Simulation summary

## B2 IrAl, under 8 GPa pressure
LDA (VWN) results
remark: doubtful
DOS near E_F (about ±0.2 eV): 0.272 states/eV per atom
average electron speed at the Fermi level: 4.524 10⁵ m/s

## orthorhombic WMo [Ama2, no. 40], biaxially strained by +3.6% in the (010) plane
DFT-PBE results
DOS near E_F (about ±0.2 eV): 0.536 states/eV per atom
E_strain: 53.13 meV/atom
mean biaxial stress (tension positive): 13.99 GPa

## trigonal PbIrPAs [P3m1, no. 156], biaxially strained by -1% in the (0001) plane
DFT-PBEsol results
DOS near E_F (about ±0.2 eV): 0.504 states/eV per atom
average electron speed at the Fermi level: 5.874 10⁵ m/s
E_strain: 2.179 meV/atom
mean biaxial stress (tension positive): -1.351 GPa

## rhombohedral InBAs2 [R3m, no. 160]
DFT-r2SCAN results
DOS near E_F (about ±0.2 eV): 0.050 states/eV per atom

## rhombohedral MgRuP2 [R3m, no. 160]
DFT-PBE results
remark: doubtful: the average over energy may be far from the value at the Fermi level itself, and can even change the other way
DOS near E_F (about ±0.2 eV): 0.858 states/eV per atom

## rutile vanadium(IV) oxide, under 6 GPa pressure
DFT-PBEsol results
DOS near E_F (about ±0.2 eV): 0.499 states/eV per atom
spin polarisation near the Fermi level: 77.56 %
max. atomic spin moment m_s: 0.965 Bohr magnetons

## cubic Co3Fe [Pm-3m, no. 221]
DFT-PBE results
DOS near E_F (about ±0.2 eV): 1.054 states/eV per atom
average electron speed at the Fermi level: 3.021 10⁵ m/s
spin polarisation near the Fermi level: -54.44 %
max. atomic spin moment m_s: 2.542 Bohr magnetons

## half-Heusler ErNiSb [F-43m, no. 216], biaxially strained by -2.25% in the (001) plane
DFT-PBEsol results
remark: doubtful
DOS near E_F (about ±0.2 eV): 2.578 states/eV per atom
E_strain: 14.12 meV/atom

## tetragonal Li4NbO4 [I4/m, no. 87], +0.5% uniaxial strain parallel to [100]
DFT-PBE results
DOS near E_F (about ±0.2 eV): 0.032 states/eV per atom
E_strain: 0.055 meV/atom
tension-positive uniaxial stress: 0.385 GPa

## RuNbO4 [Cmmm], +2.4% uniaxial strain along [100]
DFT-PBE results
DOS near E_F (about ±0.2 eV): 0.814 states/eV per atom

## trigonal TiNb [P3m1, no. 156]
DFT-PBEsol results
DOS near E_F (about ±0.2 eV): 1.406 states/eV per atom

## epsilon-Cu3Sn [Pmmn, no. 59], (001) biaxial strain, ε_∥ = +1.5%, ε_⊥ = 0
RPBE results
DOS near E_F (about ±0.2 eV): 0.258 states/eV per atom